ordered La2PtPdAs1.5P0.5 (#8), Cm configuration
functional: DFT-PBEsol
formation energy from the elements: -1.31 eV/atom

YFeGe (P4/nmm)
functional: MS0
remark: doubtful: a missing or small moment may come from starting with too little spin, or none
formation energy from the elements: -0.54 eV/atom